| Crystal | System | Functional | Remark | Core-level Mo 3d5/2 binding energy (from the Fermi level, calibrated to one measured line) [eV] | Core-level Mo 3d5/2 binding-energy shift (relative to the substrate's own line) [eV] | Initial-state part of the Mo 3d5/2 shift (relative to the substrate's own line) [eV] | Final-state (screening) part of the Mo 3d5/2 shift (relative to the substrate's own line) [eV] |
|---|---|---|---|---|---|---|---|
| pristine Mo(110) | surface Mo atom (bonded to H and 10 Mo; level with the adsorbate-free surface's top heavy atom) beside intact adsorbed Hf(NEt2)4, adsorbate coverage of 0.65 per nm² | r²SCAN ΔSCF on r²SCAN+rVV10 geometries | its lab check passed, but had no case like this | 227.64 | -0.26 | -0.12 | -0.14 |